First-principles data

Calculations on the (011) surface of KPO3NH3 in P21/c (ending in O over OH) with DFT-r2SCAN yield a surface energy of 0.3 J/m^2.

With r2SCAN+rVV10, we obtain for the (001) surface plane of Ba3Al2As4 in Pnma, No. 62 (top layer Ba, then As) an outward relaxation of surface Ba atoms relative to the slab center of -0.28 angstrom.